DFT results

| formula | method | work of separation [J/m²] | shortest distance across [Å] | contact potential [eV] |
|---|---|---|---|---|
| I4/mmm MoSi2(101) on Pnma Pt2Ge3(100) | r²SCAN+rVV10 | 2.65 | 2.25 | 0.361 |